{"compound": "solid Al(C2H6Se)Cl3 (C2H6Se has SMILES C[Se]C)", "system": "molecular crystal, space group Pbcm, 4 formula units per primitive cell", "method": "r2SCAN-D4//rev-vdW-DF2", "remark": "the same calculation in rev-vdW-DF2 missed its lab check on differences between like compounds", "ΔE_sub (static, no vibrations) [kJ mol⁻¹]": 88.1, "ΔH_sub(298 K) [kJ mol⁻¹]": 82.5, "D4 contribution to ΔE_sub (static) [kJ mol⁻¹]": 40.5}
{"compound": "solid Ga(C11H24N3)3 (C11H24N3 has SMILES CCN(CC)C(=NC(C)C)[N-]C(C)C)", "system": "hypothetical molecular crystal, C2/c, primitive cell containing 2 f.u., structure prototype: the In analog", "method": "rev-vdW-DF2", "remark": "this method missed its lab check on differences between like compounds; this functional's sublimation energies depend on the pseudopotentials", "ΔE_sub (static, no vibrations) [kJ mol⁻¹]": 160.1, "ΔH_sub(298 K) estimated as ΔE_static − 2RT [kJ mol⁻¹]": 155.1, "intermolecular cohesive energy (molecules fixed in their crystal conformation) [kJ mol⁻¹]": 173.2, "conformational energy change from the in-crystal to the relaxed gas-phase geometry [kJ mol⁻¹]": -13.1}
{"compound": "sublimation 1/2 Zn2(C9H18NS2)4(s) → ZnC18H36N2S4(g) (C9H18NS2 has SMILES CCCCN(CCCC)C(=S)[S-])", "system": "molecular crystal, P21/c, Z = 4 (primitive cell), ordered model of the disordered structure", "method": "PBE0-D4//rev-vdW-DF2", "remark": "the same calculation in rev-vdW-DF2 missed its lab check on differences between like compounds", "ΔE_sub (static, no vibrations) [kJ mol⁻¹]": 171.5, "ΔH_sub(298 K) estimated as ΔE_static − 2RT [kJ mol⁻¹]": 166.5}
{"compound": "solid Nb(NtBu)(NMe2)3", "system": "molecular crystal, R-3, Z = 2 (primitive cell), ordered model of the disordered structure", "method": "r2SCAN-D4//rev-vdW-DF2", "remark": "the same calculation in rev-vdW-DF2 missed its lab check on differences between like compounds", "ΔE_sub (static, no vibrations) [kJ mol⁻¹]": 91.9, "ΔH_sub(298 K) [kJ mol⁻¹]": 87.6, "D4 contribution to ΔE_sub (static) [kJ mol⁻¹]": 58.7}
{"compound": "solid C12H24Si3 (SMILES C[Si](C)(C)C#C[Si](C)(C)C#C[Si](C)(C)C)", "system": "molecular crystal, space group Fdd2, 2 formula units per primitive cell", "method": "PBE0-D4//rev-vdW-DF2", "remark": "the same calculation in rev-vdW-DF2 missed its lab check on differences between like compounds", "ΔE_sub (static, no vibrations) [kJ mol⁻¹]": 107.1, "ΔH_sub(298 K) estimated as ΔE_static − 2RT [kJ mol⁻¹]": 102.1, "D4 contribution to ΔE_sub (static) [kJ mol⁻¹]": 117.2}
{"compound": "solid Mo(C6H9)(C5H5)(CO)2 (C6H9 has SMILES C1=CCCC[CH-]1)", "system": "hypothetical molecular crystal, P21/c, primitive cell containing 4 f.u., structure prototype: the Cr analog", "method": "r2SCAN+rVV10//rev-vdW-DF2", "remark": "the same calculation in rev-vdW-DF2 missed its lab check on differences between like compounds", "ΔE_sub (static, no vibrations) [kJ mol⁻¹]": 113.3, "ΔH_sub(298 K) estimated as ΔE_static − 2RT [kJ mol⁻¹]": 108.4}
{"compound": "solid C6H16Cl2GeN2 (SMILES CN(C)CC[N+](C)(C)[Ge-]([Cl])[Cl])", "system": "crystal of discrete molecules packed in P21/c, 4 f.u. in the primitive cell", "method": "r2SCAN-D4//rev-vdW-DF2", "remark": "the same calculation in rev-vdW-DF2 missed its lab check on differences between like compounds", "ΔE_sub (static, no vibrations) [kJ mol⁻¹]": 111.3, "ΔH_sub(298 K) estimated as ΔE_static − 2RT [kJ mol⁻¹]": 106.4, "D4 contribution to ΔE_sub (static) [kJ mol⁻¹]": 50.0}
{"compound": "sublimation Ga2(C6H9F3NO)2(Me)4(s) → Ga2(C6H9F3NO)2(Me)4(g) (C6H9F3NO has SMILES CC(C)(C)N=C([O-])C(F)(F)F)", "system": "molecular lattice, sp. gr. P21/c, primitive-cell Z = 2, hypothetical packing borrowed from the Al congener, ordered version of a disordered structure", "method": "PBE0-D4//rev-vdW-DF2", "remark": "the same calculation in rev-vdW-DF2 missed its lab check on differences between like compounds", "ΔE_sub (static, no vibrations) [kJ mol⁻¹]": 106.4, "ΔH_sub(298 K) estimated as ΔE_static − 2RT [kJ mol⁻¹]": 101.4, "D4 contribution to ΔE_sub (static) [kJ mol⁻¹]": 128.0}